Computed values

At the r2SCAN meta-GGA level, Nb2O5 (space group C2/m) (+3% uniaxial strain along [001], other dimensions held) shows a calculated band-gap energy of 3.0 eV. In experiments on unstrained Nb2O5 (phase not stated), the band gap is 3.4 eV (approximate).

At the r2SCAN meta-GGA level, Y2Sc6C (space group Fm-3m) shows a calculated band-gap energy of 0.0 eV.

According to DD-RSH-CAM, Ag4Au2TaNbS8 (space group P-4m2) has a calculated band-gap energy of 2.9 eV.

According to HSE06 hybrid DFT, Zr2TiN (space group Immm) has a calculated band-gap energy of 0.0 eV.

According to DD-RSH-CAM, MgHgC4N4S4 (space group I-4) has a calculated band-gap energy of 5.1 eV.

According to BLYP, Pt2NiAl3 (space group R3m) (+0.5% biaxial strain in the (11-20) plane) has a calculated band-gap energy of 0.0 eV.

At the r²SCAN-L level, Sc3AgAl2 (space group P4/mmm) (on the lattice of Sc3CuAl2) shows a calculated band-gap energy of 0.0 eV.

According to WC, CaCuO2 (space group P4/mmm) (-0.75% uniaxial strain along [110]) has a calculated band-gap energy of 0.0 eV. Measurements on unstrained CaCuO2 (P4/mmm) find a band gap of 1.5 eV.

At the PBEsol+D3 level, Rb2Ba2AsSb (space group P4mm) shows a calculated band-gap energy of 0.6 eV.

At the DD-RSH-CAM level, Sc3YO6 (space group R-3) shows a calculated band-gap energy of 7.4 eV.

According to r²SCAN+D3(BJ), AgGaSn2 (space group P4/mmm) has a calculated band-gap energy of 0.0 eV.

According to revM06, Na2YCuI5Br (space group P1) has a calculated band-gap energy of 5.7 eV.

At the SOGGA level, Sc2NbVO7 (space group Cm) shows a calculated band-gap energy of 0.4 eV.

According to OFR2, TiNiSi2 (space group P4/nmm) has a calculated band-gap energy of 0.0 eV.

At the r2SCAN meta-GGA level, Ca2MgS3 (space group Immm) shows a calculated band-gap energy of 3.1 eV.

At the GW (G₀W₀@r²SCAN) level, Si3GeTe4I4 (space group P1) shows a calculated band-gap energy of 1.9 eV.